Simulation summary

Compound	Symmetry	Functional	Result
tetragonal TlInTe$_{2}$	No. 140	r²SCAN+rVV10	electron effective mass m$_{n}$* (density of states) 0.50 m_e; effective DOS N$_{c}$ (T = 300 K) 8.8e+18 cm^-3; ΔE to next CB 1.33 eV; valence-band hole effective mass 0.41 m_e; hole DOS mass m$_{dh}$ 0.49 m_e; effective DOS N$_{v}$ (T = 300 K) 8.6e+18 cm^-3
CsKLi$_{2}$Se$_{2}$	No. 99	r²SCAN+rVV10	electron effective mass m$_{n}$* (density of states) 0.32 m_e; effective DOS N$_{c}$ (T = 300 K) 4.5e+18 cm^-3; ΔE to next CB 0.58 eV; valence-band hole effective mass 1.3 m_e; hole DOS mass m$_{dh}$ 2.5 m_e; effective DOS N$_{v}$ (T = 300 K) 1e+20 cm^-3
Ca$_{2}$AgWO$_{6}$	No. 14	r²SCAN	electron effective mass m$_{n}$* (density of states) 3.0 m_e; effective DOS N$_{c}$ (T = 300 K) 1.3e+20 cm^-3; energy offset of the next same-spin conduction band 0.00 eV; valence-band hole effective mass 3.0 m_e; hole DOS mass m$_{dh}$ 8.4 m_e; effective DOS N$_{v}$ (T = 300 K) 6.1e+20 cm^-3
Cs$_{3}$Dy$_{2}$YS$_{6}$	No. 12	r²SCAN+rVV10	electron effective mass m$_{n}$* (density of states) 1.2 m_e; effective DOS N$_{c}$ (T = 300 K) 3.1e+19 cm^-3; ΔE to next CB 0.58 eV; valence-band hole effective mass 0.99 m_e; hole DOS mass m$_{dh}$ 1.9 m_e; effective DOS N$_{v}$ (T = 300 K) 6.6e+19 cm^-3
AgPdSn$_{2}$F$_{11}$	No. 12	r²SCAN	electron effective mass m$_{n}$* (density of states) 5.0 m_e; effective DOS N$_{c}$ (T = 300 K) 2.8e+20 cm^-3; energy offset of the next same-spin conduction band 0.22 eV; valence-band hole effective mass 5.2 m_e; hole DOS mass m$_{dh}$ 12 m_e; effective DOS N$_{v}$ (T = 300 K) 1.1e+21 cm^-3
Pb$_{2}$VO$_{2}$F$_{5}$	No. 2	r²SCAN	electron effective mass m$_{n}$* (density of states) 8.0 m_e; effective DOS N$_{c}$ (T = 300 K) 5.7e+20 cm^-3; ΔE to next CB 0.05 eV; valence-band hole effective mass 2.9 m_e; hole DOS mass m$_{dh}$ 3.5 m_e; effective DOS N$_{v}$ (T = 300 K) 1.7e+20 cm^-3
C$_{14}$H$_{14}$ClN$_{3}$O$_{2}$	No. 4	r²SCAN+rVV10	electron effective mass m$_{n}$* (density of states) 5.0 m_e; effective DOS N$_{c}$ (T = 300 K) 2.8e+20 cm^-3; ΔE to next CB 0.00 eV; valence-band hole effective mass 25 m_e; hole DOS mass m$_{dh}$ 14 m_e; effective DOS N$_{v}$ (T = 300 K) 1.3e+21 cm^-3
Tl2Sc2UTe6	C2/m	r²SCAN+rVV10	electron effective mass m$_{n}$* (density of states) 6.4 m_e; effective DOS N$_{c}$ (T = 300 K) 4e+20 cm^-3; energy offset of the next same-spin conduction band 0.03 eV; valence-band hole effective mass 0.94 m_e; hole DOS mass m$_{dh}$ 1.4 m_e; effective DOS N$_{v}$ (T = 300 K) 4.1e+19 cm^-3